First-principles data

| formula | symmetry | functional | result |
|---|---|---|---|
| K2LiAlSb2 | Ibam, orthorhombic | PBE | E_form -0.54 eV/atom |
| Sb4SeS5 | P1, triclinic | HSE06 | theoretical E_gap 1.97 eV |
| FeRh2Cu | Fm-3m | r2SCAN | max. atomic moment 3.36 μ_B; net magnetization 0.00 T; absolute value of the spin polarization at EF 0.0 %; min(E_non-FM) − EFM -6 meV per magnetic atom |
| LiBH4 | P4_2/nmc, tetragonal | r2SCAN | electronic contribution to the dielectric constant from r2SCAN 2.69 |